{"compound": "clean Ru(0001) surface", "system": "surface Ru atom (bonded to 9 Ru, and to 2 O of the adsorbate; 0.1 Å above the adsorbate-free surface's top heavy atom) beside reacted O2 (split into 2 × O (on Ru)), adsorbate coverage of 0.99 per nm²", "method": "RPBE ΔSCF on r2SCAN+rVV10 geometries", "remark": "other products may be lower", "core-level Ru 3d5/2 binding energy (from the Fermi level, calibrated to one measured line) [eV]": 280.13, "core-level Ru 3d5/2 binding-energy shift (relative to the substrate's own line) [eV]": 0.14}
{"compound": "aqueous conversion of [La(C5H7O2)(H2O)7]²⁺ (tricapped trigonal prismatic, singlet, ligand bound by 2 carbonyl O) to [La(C5H7O2)(H2O)5]²⁺ (capped octahedral, singlet, ligand bound by 2 carbonyl O)", "system": "balanced by liquid water; ligand, in any protonation state: acetylacetonate", "method": "LC-ωPBE-D3(BJ)/SMD//B3LYP-D4 with no outer waters", "remark": "not checked against measurements", "standard Gibbs energy change at 25 °C [kJ/mol]": -0.8}
{"compound": "gaseous SnMe2(tBu)", "system": "name: (tert-butyl)dimethyltin", "method": "ωB97X-D3(BJ)", "Hirshfeld charge on the Sn atom [e]": 0.34, "Hirshfeld charge on each methyl ligand [e]": -0.13, "Hirshfeld charge on the tert-butyl ligand [e]": -0.08, "Hirshfeld spin population on the Sn atom": 0.71, "Hirshfeld spin population on each methyl ligand": 0.08, "Hirshfeld spin population on the tert-butyl ligand": 0.13}
{"compound": "bond-breaking step that turns adsorbed AlF2 into adsorbed AlF plus fluorine adatom on Al/Ir-terminated IrAl(110)", "method": "r2SCAN+rVV10//rev-vdW-DF2", "remark": "this method puts whole depositions too far uphill", "reaction energy (each species adsorbed separately) [eV]": 0.94}
{"compound": "amorphous InGaZnO4", "system": "Zn atom (bonded to 4 O; 3.81 Å from the defect) at interstitial H (charge -1; as a hydroxyl; nearest metals Zn at 2.2 Å, Zn at 2.3 Å, Ga at 2.4 Å, In at 2.7 Å and In at 3.0 Å)", "method": "r2SCAN", "remark": "not checked against measurements; a learned potential made the glass; it may ionize in a larger cell; metals trap two of the electrons, and in HSE06 such forms are almost never as stable as charge +1; includes a lasting rearrangement of the glass; without the cell's charged background, about 0.2 eV higher per unit of positive charge; with the core hole its sign may differ", "initial-state Zn 1s binding-energy shift (relative to its element's mean in the defect-free film) [eV]": 0.70, "initial-state Zn 1s binding-energy shift (relative to the same atom without the defect) [eV]": 0.24}
{"compound": "SiO2(101) (α-cristobalite, OSiMe3: 2.4 nm⁻², OH: 2.4 nm⁻²)", "system": "surface C atom (bonded to 3 H, and to B of the adsorbate; 1.1 Å below the adsorbate-free surface's top heavy atom) beside reacted BCl3 (split into CH3BCl2 (with CH3 from the slab, with no bond to the surface) and Cl (on Si)), adsorbate coverage of 0.61 per nm²", "method": "r2SCAN+rVV10", "remark": "one of several forms of this termination; other products may be lower", "shortest bond length C-H [Å]": 1.09, "longest bond length C-H [Å]": 1.10, "bond length C-B (to the adsorbate) [Å]": 1.55}
{"compound": "β-silicon nitride", "space_group": "P6_3/m", "system": "Ag_{i} center, spin magnetic moments of 1 and 0 μB in charge states 0 and -1, respectively", "method": "HISS", "mass-weighted displacement ΔQ between the charge states (0/-1) [amu^½ Å]": 2.17, "largest displacement of an atom between the charge states (0/-1) [Å]": 0.26}
{"compound": "gas-phase dissociative ionization e⁻ + Mo(iPrCp)2H2 → Mo(iPrCp)H2⁺ (rearranged) + iPrCp + 2 e⁻", "method": "B2GP-PLYP-D3(BJ)//ωB97X-D3(BJ)", "remark": "not checked against measurements", "thermochemical threshold energy at 0 K [eV]": 11.82}